First-principles data

When the reaction Si-H* + PH2(tBu) → Si-PH(tBu)* + H2 (PH2(tBu) = (tert-butyl)phosphine) on Si(110):H with one Si–H bond per top-layer atom (in-plane cell area 1.25 nm²) is calculated with ωB97M-V//r²SCAN+rVV10 (remark: not checked against measurements), the reaction energy from the separated reactants to the adsorbed products is -0.26 eV, the overall energy change of reaction from isolated reactants to isolated products is -0.19 eV and the byproduct desorption energy, E_des is 0.07 eV.
When niobium on the magnesium site (Nb(Mg)) in rocksalt MgO (q = +3, n_def = 1 × 10²⁰ cm⁻³, no scattering by free carriers) is calculated with HSE06 (partly with r²SCAN force constants) + T-matrix and Boltzmann transport (remark: the same calculation in r2SCAN missed its lab check on dopants that give free carriers; the defect's scattering is probably a little low), the thermal conductivity (lattice part, 200 K) is 54.4 W/mK, the thermal conductivity (lattice part, 400 K) is 29.3 W/mK and the thermal conductivity (lattice part, 600 K) is 20.0 W/mK.